r2SCAN+rVV10 run on triclinic C9H18N2O2 in P-1 finished: hole mass (at 16° from the normal to the ac plane) = 7.9 m_e, hole mass (at 15° from a) = 15 m_e
r2SCAN+rVV10 run on monoclinic C6H12N2S2 in P2_1/c finished: hole mass (along b) = 1.4 m_e, hole mass (at 6° from the normal to the ab plane) = 2.7 m_e, hole mass (at 6° from a) = 3.5 m_e